When BaCaRuBO6 (F-43m) is calculated with HSE06 (remark: not the ground state), the highest spin moment of any atom is 1.696 μB.
When orthorhombic SnFeCu2S4 (Fmm2) is calculated with HSE06, the highest spin moment of any atom is 3.412 μB.
When trigonal NiRu4Co5 (P3m1) is calculated with PBEsol, the highest spin moment of any atom is 1.364 μB.
When orthorhombic V2MgO5 (Cmcm) (-1.2% uniaxial deformation along [001]) is calculated with HSE06, the highest spin moment of any atom is 1.030 μB.
We ran HSE06 on monoclinic CrCa5Se6 (C2/m) and found that its highest spin moment of any atom is 3.742 μB.
We ran N12 on CoSnF6 (R-3) and found that its highest spin moment of any atom is 2.650 μB.
We ran PBEsol on Mn3Si4 (I4/mmm) (spins alternating (110) planes) (remark: doubtful) and found that its highest spin moment of any atom is 0.000 μB.
When rutile VO2 (P42/mnm) (-0.75% uniaxial deformation along [110]) is calculated with HSE06, the highest spin moment of any atom is 0.894 μB.